DFT results

| crystal | space group | system | theory | result | lab value |
|---|---|---|---|---|---|
| VSbP | Immm, no. 71 | - | r2SCAN+rVV10 | calculated electronic band gap 0.00 eV | - |
| Ni2CoMoO6 | C2/m, no. 12 | - | r2SCAN+U | magnetic moment 0.00 μB per atom | - |
| Co7Ni | Fm-3m, no. 225 | - | r²SCAN | bulk modulus B0 211 GPa | - |
| In2Al | P2_1/c, no. 14 | - | r²SCAN | density ρ 6.09 g/cm3; E_coh per atom 2.78 eV atom⁻¹; DOS at the Fermi level 0.42 per eV per atom | - |
| ScCoNi3As4 | P21/m | - | r2SCAN+rVV10 | density ρ 7.32 g/cm3; energy above the lowest-energy combination of other phases 129 meV per atom; E_coh per atom 4.48 eV atom⁻¹; DOS at the Fermi level 0.54 per eV per atom | - |
| KLaReTcO6 | P-6m2, no. 187 | - | HSE | maximum local magnetic moment 1.23 μ_B; magnetization 0.00 T; energy gain of the FM state over the most stable alternative spin configuration -261 meV per magnetic atom | - |
| P4O6 | I-4, no. 82 | - | r2SCAN+rVV10 | magnetic moment 0.00 μB per atom | - |
| SbSiSe4 | P-1, no. 2 | - | r2SCAN+rVV10 | calculated Eg (direct) 0.87 eV | - |
| Mn5O8 | R-3, no. 148 | - | HSE | magnetic moment 0.23 μB per atom | - |
| TaFeC | P4/mmm, no. 123 | - | r²SCAN | density ρ 11.37 g/cm3; energy above the lowest-energy combination of other phases 245 meV per atom; E_coh per atom 6.96 eV atom⁻¹; DOS at the Fermi level 0.39 per eV per atom | - |
| wurtzite AlAs | P6_3mc, no. 186 | - | diffusion Monte Carlo on cohesion (with LDA's fixed nodes) | DMC atomization energy per atom 3.85 eV atom⁻¹ | AlAs (F-43m): cohesive energy 178 kcal/mol |
| BBi | P-1, no. 2 | - | r2SCAN+rVV10 | volume per atom 21.9 Å³ per atom | - |
| Zn2TiMoN4 | Pm | - | r²SCAN | magnetic moment 0.00 μB per atom | - |
| MnPt2AsF3 | Pc, no. 7 | - | r2SCAN+rVV10 | magnetic moment 0.00 μB per atom | - |
| tulameenite (FePt2Cu) | - | - | r²SCAN | volume per atom 13.7 Å³ per atom | - |
| Cr4Te5 | I4/m, no. 87 | - | r²SCAN | maximum local magnetic moment 3.55 μ_B; magnetization 0.72 T; abs(P(EF)) 100 %; energy gain of the FM state over the most stable alternative spin configuration 64 meV per magnetic atom | - |
| Ti3Ta3Mn6Ge5Si | P-62m, no. 189 | - | r²SCAN | volume per atom 14.9 Å³ per atom | - |
| Nb4SiC3 MAX phase | - | - | isotropic Eliashberg theory in r2SCAN | isotropic Eliashberg Tc (r2SCAN) 10.7 K | - |
| Rh4SbTe3 | Cmcm, no. 63 | - | r²SCAN | calculated electronic band gap 0.00 eV | - |
| FeF3 | P6/mmm, no. 191 | - | r2SCAN+U | magnetic moment 0.00 μB per atom | - |
| ReCoB | Pnma, no. 62 | (013) surface, spin-paired calculation | r²SCAN | work function Φ 4.92 eV | - |
| AlCrGeSe5 | R3m | - | r2SCAN+rVV10 | volume per atom 22.6 Å³ per atom | - |
| Co3In2P4 | P-4m2 | - | r2SCAN+rVV10 | calculated electronic band gap 0.00 eV | - |
| Ga2Sb2S | R-3m, no. 166 | - | rev-vdW-DF2 | density ρ 4.49 g/cm3; energy above the lowest-energy combination of other phases 262 meV per atom; DOS at the Fermi level 0.08 per eV per atom | - |